Simulation summary

Compound  Symmetry  System  Method  Remark  Result
magnesium–cadmium neutral-atom pair in isolation  -  ΔE = E_pair − ΣE_atom, lowest electronic state identified  scalar-relativistic MP2  not checked against measurements  interaction energy ΔE_int at 0.5 Å 1109.6 eV; interaction energy ΔE_int at 0.6 Å 632.9 eV; interaction energy ΔE_int at 0.7 Å 387.0 eV; interaction energy ΔE_int at 0.8 Å 249.1 eV; interaction energy ΔE_int at 0.9 Å 161.3 eV; interaction energy ΔE_int at 1 Å 103.5 eV
pristine Mo(110)  -  reaction MoCp2H2 → MoH(C5H5)2* + H* (MoCp2H2 = bis(cyclopentadienyl)dihydridomolybdenum) at a full inhibitor layer of acetic acid (bound by AcOH → C2H3O* + O* + ½ H2; 3.9 per nm²), less one molecule per cell,, 1.54 nm² periodic slab model  r2SCAN+rVV10  not checked against measurements; the inhibitors move aside, over an unknown barrier  final-state energy with products adsorbed, relative to reactants at infinite separation -1.19 eV
amorphous multicomponent oxide with In, Ga and Zn cations in a mole ratio of 1:4:1  -  In atom (bonded to 6 O; 3.19 Å from the defect) at interstitial H (charge -1; as H on metal; nearest metals Ga at 1.6 Å, Ga at 2.9 Å, Ga at 3.1 Å, In at 3.2 Å and In at 3.2 Å)  LAK on r2SCAN geometries  such values missed their lab check, which had only other elements; a learned potential made the glass; usually not the lowest form at this charge; includes a lasting rearrangement of the glass  ¹¹⁵In nuclear quadrupole coupling constant (C_Q) 74 MHz
polar orthorhombic HfO2  Pca21  Ti–F complex (Ti_Hf–F_O), energetically preferred configuration in each charge state  DFT-r2SCAN  not checked against measurements  defect relaxation volume for q = 0 -1.3 Å³
amorphous multicomponent oxide with In, Ga and Zn cations in a mole ratio of 1:3:2  -  O atom (of a hydroxyl; neighbours Ga at 1.96 Å (which has 5 O), Zn at 2.21 Å (5 O); H at 0.966 Å; 0.97 Å from the defect) at interstitial H (charge -1; as a hydroxyl; nearest metals Ga at 2.4 Å, Zn at 2.6 Å, In at 2.9 Å, Zn at 3.0 Å and Zn at 3.0 Å)  DFT-r2SCAN  not checked against measurements; a learned potential made the glass; metals trap two of the electrons, and in HSE06 such forms are almost never as stable as charge +1; includes a lasting rearrangement of the glass; without the cell's charged background, about 0.2 eV higher per unit of positive charge; with the core hole its sign may differ  initial-state O 1s core-level shift (CLS) from the mean O binding energy in the defect-free film -0.18 eV; change in the atom's initial-state O 1s binding energy on introducing the defect 0.00 eV
unsupported 8-cation-layer (110) slab cleaved from ferroelectric o-ZrO2 (Pca21)  -  top and bottom surfaces each with 4 adsorbed H2O per 37 Å² cell, polar direction c  r2SCAN+rVV10  not checked against measurements  average bond length d_avg between surface OH and its 3 coordinating cations 2.28 angstrom; Bader group charge averaged over surface OH species with 3-fold cation coordination -0.70 e; mean Bader charge of surface H2O species with no bonded cation neighbors 0.00 e; mean metal–ligand bond length of surface H2O species attached to 1 metal centre 2.26 angstrom; average Bader charge of surface H2O bonded to 1 cation -0.01 e
amorphous InGaZnO4 of low density (5.24 g/cm³)  -  O atom (bonded to 2 Ga and 1 Zn; 3.04 Å from the defect) at an O vacancy holding one H (charge -1; as H on metal; the missing O was bonded to 1 In, 1 Ga and 1 Zn; nearest metals Zn at 1.5 Å, Ga at 1.9 Å, In at 2.2 Å, Zn at 2.7 Å and In at 3.1 Å)  HSE06 on r2SCAN geometries  such values missed their lab check; a learned potential made the glass; metals trap two of the electrons, and in HSE06 such forms are almost never as stable as charge +1  ¹⁷O NMR quadrupolar coupling parameter C_Q 5.32 MHz
α-quartz SiO2  P3221  Mg on Si's site next to Sn on Si's site, charge -2  DFT-r2SCAN  such values missed their lab check  Si 2p initial-state CLS (binding-energy scale, perfect-crystal reference) of one atom at a distance of 4.7 Å from the defect centre -1.46 eV; O 1s initial-state CLS (binding-energy scale, perfect-crystal reference) of one atom at a distance of 4.9 Å from the defect centre -1.31 eV
bare Ru(0001)  -  RuO4 adsorbed on a full inhibitor layer of benzotriazole (bound by benzotriazole → C6H5N3*; 1.9 per nm²), 1.57 nm² cell, gas at 10 Pa  transition-state theory on optB88-vdW//r2SCAN+rVV10  not checked against measurements; with estimated vibrations  log10 of the equilibrium site occupancy (fraction of sites) by the intact molecule at 250 °C, neglecting reactions 0.0
Sc in place of Ga paired with O in place of N at the 180° domain wall on (21-30) in wurtzite GaN  -  an IDB* with a kink every 2½ cells, whose step moves those kinks, charge +1, defect at (0.333, 0.667, 0) and (0.333, 0.667, -0.5) of the non-polar parent's cell, one defect per 87 Å² of wall  LDA on r2SCAN+rVV10 geometries  not checked against measurements; uncorrected for its images' field, which can attract the wall  domain-wall step barrier through the defect, easier direction 0.706 eV; domain-wall step barrier through the defect, harder direction 0.865 eV; overall DW propagation barrier across the defect site (easier direction) 1.300 eV; overall DW propagation barrier across the defect site (harder direction) 1.560 eV
clean Si(001)-(2×1) under +3.0% biaxial strain  -  reaction SiHCl3(g) → SiHCl2* + Cl* (dissociative adsorption; the two halves go to the two atoms of one dimer) at whichever two nearby dimer atoms give the lowest path (bare Si and bare Si), 2.51 nm² simulation cell  RPBE//r2SCAN+rVV10  r2SCAN+rVV10 missed its lab check on barriers; a barrierless path may exist  forward reaction barrier from the adsorbed state 0.17 eV; TS energy vs. separated reactants 0.33 eV; reverse barrier 1.93 eV; effective energy barrier (largest climb from any state to any later state on the path) 0.33 eV
hydroxylated alpha-Al2O3 (0001) carrying 15.3 × 10¹⁴ bridging OH/cm²  -  band of the bend of CH bonded to two C (mixed with the C-C stretch of CH bonded to two C; bend of OH bonded to two Al and Hf; the 2nd highest in wavenumber of 7 such; one mode per cell) at the reacting site after the step O-H* + Hf(MeCp)2Me(OMe) → O-Hf(MeCp)2(OMe)* + CH4, slab model with a cell area of 1.4 nm²  r2SCAN+rVV10  not checked against measurements; the product may have lower forms  surface-normal component of the infrared intensity per cell 10 km/mol
a-Si3N4 surface bearing 4.3 NH2 groups and 4.3 NH groups per nm²  -  MoCl5 adsorbed on a full inhibitor layer of CF3C2H4SH (bound by CF3C2H4SH + NH2* → C3H4SF3* + NH3; 3.4 per nm²), less one molecule per cell,, in-plane cell area 1.16 nm², pressure of the gas 10 Pa  transition-state theory on rev-vdW-DF2//r2SCAN+rVV10  not checked against measurements; one patch of a glass that a learned potential made; the reference layer relaxed to a lower form; the slab has a lower form; with estimated vibrations  log10 of the equilibrium site occupancy (fraction of sites) by the intact molecule at 400 °C, neglecting reactions -7.8
bilayer BN (0° twist, sliding from Ab Bc to Ab Ca)  -  8 GPa out-of-plane compression, bottom-to-top site notation, anions capitalized  HSE06-D3(BJ) on r2SCAN+rVV10 geometries  not checked against measurements  change in the vacuum-to-vacuum electric potential difference, top minus bottom -571.3 mV; switchable out-of-plane polarization P_2D (half the absolute change in dipole per area) 2.529 pC/m
BuSH adsorbed on Si0.5Ge0.5(100)-(2×1), with one H on each dimer atom  -  coverage 0.82 per nm², intact  HSE06-D3//r2SCAN+rVV10  not checked against measurements; one random arrangement of the alloy  adsorption energy, negative when adsorption is favourable -0.50 eV
HF attack on a Si(OH)3-OSiH3 cluster representing SiO2 with Si–O bond rupture in aqueous medium  -  2 extra explicit H2O, [etchant] = 1 M, associative pathway  ωB97M-V/SMD//B3LYP-D4  this method missed its lab check  contribution of the gas-phase electronic energy to Δ‡G at T = 25 °C -10.9 kJ/mol; continuum solvation contribution to the Gibbs energy of activation at 25 °C 7.2 kJ/mol; zero-point correction to the Gibbs free energy barrier at 25 °C 10.9 kJ/mol; thermal enthalpy part of the Gibbs energy barrier at 25 °C -4.9 kJ/mol; entropy term (-TΔS) of the free energy barrier at 25 °C 59.6 kJ/mol
amorphous In-Zn oxide (In:Zn = 1:5)  -  O atom (bonded to 1 In and 3 Zn; 3.57 Å from the defect) at an O vacancy holding two H (charge 0; as two H on metals; the missing O was bonded to 1 In and 3 Zn; nearest metals Zn at 2.0 Å, Zn at 2.1 Å, In at 2.4 Å, Zn at 2.6 Å and Zn at 2.6 Å)  DFT-r2SCAN  not checked against measurements; a learned potential made the glass; with the core hole its sign may differ  initial-state O 1s core-level shift (CLS) from the mean O binding energy in the defect-free film 0.31 eV; change in the atom's initial-state O 1s binding energy on introducing the defect -0.05 eV
an extra Cl atom in amorphous Ti35Si22N43  -  in one cell, at the most stable site, with nearby atoms Si 2.29, Ti 2.65, Ti 2.82, Ti 2.87, Ti 3.01, Ti 3.35 Å away, without zero-point energy  DFT-r2SCAN  not checked against measurements; a most stable site has a host atom moved to another place, and a lower one may have been missed; a learned potential made the glass  solution energy per atom at the most stable site relative to Cl2 gas -0.75 eV
Si3H8 adsorbed on Si-terminated TaSi2(10-12) precovered with 9.2 Cl per nm²  -  periodic surface cell of 1.53 square nanometres  rev-vdW-DF2  the surface itself rearranges; it may split as it lands; may include a further rebuilding of the surface; the layer is metastable  total net Bader charge summed over the adsorbate atoms 0.02 e; Δφ on adsorption 0.01 eV; highest adsorbate normal-mode frequency (harmonic approximation) 2162 cm⁻¹
the reaction CH2CCH* → CH2CC* + H* on Ir(211)  -  -  r2SCAN+rVV10//rev-vdW-DF2  the same calculation in rev-vdW-DF2 missed its lab check  activation barrier relative to the adsorbed reactant 0.48 eV
polar orthorhombic (Pca21) Hf0.5Zr0.5O2 with Y on 6.25% of the cation sites and compensating vacancies on 1.56% of the O sites  -  (001) film at -2% biaxial strain, one quasi-random Hf15Zr15Y2O63 cell, uniform polarization reversal through the tetragonal structure  r2SCAN+rVV10  -  mean anion–cation relative displacement 0.555 angstrom; path-averaged effective charge of an anion -2.03 e
the reaction RuF4* → RuF3* + F* on Al-terminated RuAl(100) precovered with 7.4 C per nm²  -  1.07 nm² cell  harmonic transition-state theory on RPBE//rev-vdW-DF2  the surface itself rearranges; the layer rearranges into a lower form than its reference; the layer has a lower arrangement that the search missed; the search may have missed a lower arrangement of the layer; may be too fast, as any rise to the separated fragments isn't counted; further bonds break past the saddle  log10 k_b (s⁻¹ per site, unit coverages) at 300 °C 8.3
gas-phase reaction TaI5 + SiH4 → TaHI4 + SiH3I  -  -  r2SCAN-D4//PBE0-D3(BJ)  not checked against measurements  reaction enthalpy change, ΔH_rxn (298 K) 25.9 kJ/mol
amorphous Si44N62H26 (a model of SiN:H at 20 at.% H concentration)  -  reaction Si-H + HBr → Si-Br + H2 of one molecule with one Si-H bond, one site selected for low TS energy, d(Si–H) = 1.47 Å, attacked Si with 1 H and 3 N neighbors, leaving H with 1 Si  r2SCAN+rVV10  the glass is a bond-switching model; the molecule splits at another bond first  zero-point energy correction to the energy of reaction (from the gas-phase molecule and the empty glass, with the by-product released as free gas) -0.10 eV